[LDA] tetragonal YRhAu2 in P4/mmm, tetragonal, hafnium dopant on an yttrium site, 1 in 8 (remark: doubtful: it includes the strain energy of another functional's geometry): substitution energy = 0.62 eV
[r2SCAN+D3(BJ)] orthorhombic ZnSbI in Cmcm, orthorhombic, neutral iodine on the zinc site, 30-atom cell (remark: doubtful): net spin moment of the cell = 0.252 μB, largest spin moment on one atom = 0.042 μB